We ran DFT-HSE06 on RuCo2IrRh2Al6 (Pmm2) (Pmm2 order with 33% unlike pairs) and found that its calculated bandgap energy is 0.0 eV.

When Cu3NS4 (I-42m) is calculated with r2SCAN+D3(BJ), the calculated bandgap energy is 0.0 eV.

We ran DFT-PBEsol on Ga$_4$Pd$_2$Sc (R$\bar{3}$m, No. 166) (+2% uniaxial deformation along [11$\bar{2}$0]) and found that its calculated bandgap energy is 0.0 eV.

We ran GW (G0W0@r2SCAN) on RhRbS$_2$ (R$\bar{3}$m, No. 166) and found that its calculated bandgap energy is 1.8 eV.

We ran DFT-HSE06 on PtSnS$_4$ (P$\bar{4}$m2, No. 115) (+1% uniaxial deformation along [001]) and found that its calculated bandgap energy is 2.3 eV.

We ran DFT-r2SCAN on TaFePb$_2$O$_6$ (Pmm2, No. 25) (remark: not the ground state) and found that its calculated bandgap energy is 0.1 eV.

When GeSi$_5$ (P$\bar{3}$m1, No. 164) is calculated with GW (G0W0@PBEsol), the calculated bandgap energy is 0.8 eV.

We ran DFT-HSE06 on TaHf$_2$S$_5$Te (P3m1, No. 156) and found that its calculated bandgap energy is 0.0 eV.